Calculated properties

Crystal & Space group & System & Method & Remark & Fermi contact term for ⁶⁹Ga [MHz] & b(⁶⁹Ga) (axial hf term, A∥ = a + 2b) [MHz] \\
\hline
beta-Ga$_2$O$_3$ & C2/m & Al–Mg complex ($\mathrm{Al_{Ga}}$–$\mathrm{Mg_{Ga}}$), charge +1, spin 1, on the Ga site with 6 O at a mean 2.00 Å and the Ga site with 6 O at a mean 2.00 Å, about C1 symmetry, nucleus: Ga with 4 O at 1.81 to 1.92 Å, 1.92 Å from the atom with the most spin & HSE06 & the isotropic part lacks core polarization & -38.8 & 1.07 \\
GaN & - & Fe–N complex ($\mathrm{Fe_{Ga}}$–$\mathrm{N_{i}}$), charge +1, spin 5/2, about C1 symmetry, nucleus: Ga with 4 N at 1.93 to 1.96 Å, 3.17 Å from the atom with the most spin & r2SCAN on HSE06 geometries & a state with opposed spins is lower; not HSE06's ground state; the isotropic part lacks core polarization; in a test radical the isotropic part was over 25% off the all-electron value & 7.01 & 1.00 \\
zinc-blende GaP & F-43m & vacancy of P next to interstitial H, charge -1, spin 1/2, about Cs symmetry, nucleus: Ga with 4 P at 2.36 to 2.37 Å, 3.96 Å from the atom with the most spin, mean of 2 alike & r2SCAN on HSE06 geometries & the isotropic part lacks core polarization; in a test radical the isotropic part was over 25% off the all-electron value & 98.4 & 5.14 \\
GaAs & - & Ga–N complex ($\mathrm{Ga_{As}}$–$\mathrm{N_{As}}$), charge -1, spin 1/2, about C1 symmetry, nucleus: Ga with 1 Ga at 2.45 Å and 3 As at 2.47 to 2.50 Å, 2.45 Å from the atom with the most spin & DD-PBE0 on HSE06 geometries & the isotropic part lacks core polarization & 213 & 17.4 \\
alpha-Al$_2$O$_3$ & R-3c & Ga–Cu complex ($\mathrm{Ga_{Al}}$–$\mathrm{Cu_{i}}$), charge +3, spin 1, about C1 symmetry, nucleus: Ga with 6 O at 1.85 to 2.20 Å, part of the defect, 3.78 Å from the atom with the most spin & PBEsol on HSE06 geometries & the isotropic part lacks core polarization & 0.03 & 0.95 \\